Calculated properties

* Gd2Ni2Pb (space group P4/mbm): r²SCAN magnetization M 2.89 μ_B/atom
* LuAu (space group Pnma): r²SCAN shear modulus μ 28 GPa, Young's modulus of elasticity 78 GPa
* NaIn2GaF6 (space group Fm-3m): r²SCAN cell volume per atom 14.8 Å³/atom
* Ti4N5 (space group I4/m): r²SCAN magnetization M 0.00 μ_B/atom